Simulation summary

Sn5SiGe6 [P31m] by LDA => alloy formation enthalpy from the P63mc parent compounds SiGe and SnGe 8.21 meV atom⁻¹